crystal	symmetry	system	theory	remark	result
Si	Fd-3m	Si-site Al impurity at the Frank partial bounding an extrinsic stacking fault, Burgers vector 1/3⟨111⟩, line along ⟨110⟩, fault plane (111), core structure: 5/7 ring, with every atom fourfold, one defect per 15.4 Å of line	DFT-r2SCAN	not checked against measurements	charge transition level ε(0/-1) at the dislocation core, relative to the bulk VBM 0.27 eV
reaction PtBr(CO)$_{2}$(g) + e⁻ → PtBr(CO)⁻(g) + CO⁺(g) + e⁻	-	-	CCSD(T)//ωB97X-D3(BJ)	not checked against measurements	0 K thermochemical threshold energy 11.25 eV